Simulation summary

gaseous n-C3F7I, name: heptafluoro-1-iodopropane
functional: binary-encounter-Bethe (BEB) theory on G0W0 levels//ωB97X-D3(BJ)
remark: not checked against measurements
electron energy at the peak of the ionization cross section: 100 eV